Simulation summary

compound; case; method; remark; result
dissociation of adsorbed Si2H6 into adsorbed SiH3SiH2 and H on F-precovered Mo(321) (10.8 F atoms per nm²); slab area 1.11 × 10⁻¹⁴ cm² per cell; r2SCAN+rVV10//rev-vdW-DF2; "the same calculation in rev-vdW-DF2 missed its lab check on clean surfaces' barriers; an adsorbate has partly split; an adsorbed state may be short-lived; it may split as it lands; the saddle is mainly another motion than the bond's breaking; the top lies below the separated reactants or products"; ETS − EIS, with the adsorbed reactant as initial state 0.08 eV
the reaction H2O2* → 2 OH* on Ir(111) precovered with 1.9 (EtCp) per nm²; 1.61 nm² cell; rev-vdW-DF2; this method missed its lab check on clean surfaces' barriers; "ETS − EIS, with the adsorbed reactant as initial state 0.02 eV; Ea,rev (from separately adsorbed products) 2.45 eV"